Q: What does HSE06+D3 give for C4H10NO5Re (space group Pca21)?
A: The calculated electronic band gap is 5.32 eV.

Q: What does r²SCAN give for RbTiBr3 (space group P63/mmc) ((11-20) in-plane biaxial strain of -2.4%, no out-of-plane cell relaxation) (remark: doubtful)?
A: The degree of spin polarisation around EF is 78.46 %.

Task: estimate the r²SCAN result for ordered WNi3Si0.5Ge1.5 (space group I4mm) (same cell size and shape as W2Ru6SiGe3).
Answer: mean distance to the closest neighbouring atom 2.527 angstrom and mean first-shell distance at the Ni site 2.759 angstrom

Task: estimate the PET-OMat-S (machine-learned potential) result for ordered Mg0.25Cd0.5Hg0.25S (space group P3m1).
Answer: bulk elastic modulus 53 GPa

Q: What does GGA-PBEsol give for Cs2TlAlCl6 (space group Fm-3m) (+1.5% biaxial strain parallel to (111)) (remark: doubtful)?
A: The me* is 0.43 m0.

Q: What does HSE06+D3(BJ) give for C14H12Ag2F6N4O4 (space group P-1)?
A: The calculated electronic band gap is 4.30 eV.

Q: What does r2SCAN+rVV10 give for CS2 (space group P42/mnm) (at 1 GPa)?
A: The a-axis lattice constant is 4.997 angstrom, the c-axis lattice parameter is 5.657 angstrom, the theoretical density is 1.790 g/cm3, the mean distance to the closest neighbouring atom is 1.550 angstrom, the distance from carbon to the closest atom in its first coordination shell is 1.550 angstrom and the longest C–X distance (X = first-shell neighbor) is 1.550 angstrom.
As measured, CS2 (phase not stated) at ambient pressure has a density of 1.5539 g/cm³ (157.5 K).

Q: What does GFN1-xTB (tight binding) give for NiAs-type AlAs (space group P63/mmc) (uniaxial [0001] strain of +2%, laterally clamped) (remark: doubtful: it relaxed to a cell whose proportions differ from the given one's by over 8%)?
A: The E(ε) − E(0) is 3.883 meV/atom and the uniaxial stress (tension positive) is 3.145 GPa.

Q: What does SevenNet-l3i5 (machine-learned potential) give for UCu2Si2 (space group P4/nmm) (+3% biaxial strain in the (100) plane)?
A: The E(ε) − E(0) is 15.15 meV/atom and the ⟨σ∥⟩ (tension positive) is 4.962 GPa.

Q: What does HSE06 give for CaNaAuGeS4 (space group C2) (-3% biaxial strain parallel to (010))?
A: The longest Ca–X distance (X = first-shell neighbor) is 3.661 angstrom and the out-of-plane strain normal to (010) is 2.288 %.

Q: What does B3PW91 give for Ba2CuAgSb2 (space group P-6m2) (+2% [11-20] uniaxial strain)?
A: The calculated electronic band gap is 0.78 eV.

Task: estimate the M06-HF result for SrBiO3 (space group P21/c) (+1.5% biaxial strain parallel to (010)).
Answer: calculated min. direct gap 7.659 eV and median of the optical transition energies 12.86 eV

Q: What does r²SCAN give for LiAc2OsSe6 (space group Fm-3m)?
A: The calculated electronic band gap is 0.00 eV.

Q: What does TASK give for C4H11NO2Te (space group Pmn21)?
A: The calculated electronic band gap is 4.06 eV.

Task: estimate the HSE06 result for Au8Zn2Al (space group C2/m) (-1% biaxial strain in the (100) plane).
Answer: atomic volume 16.7 Å3/atom

Task: estimate the r²SCAN result for Mg2Y2O5 (space group P63/mmc).
Answer: theoretical density 3.992 g/cm3, mean distance to the closest neighbouring atom 2.053 angstrom, a-axis lattice constant 3.562 angstrom, c-axis lattice parameter 23.20 angstrom and mean first-shell distance at the Y site 2.235 angstrom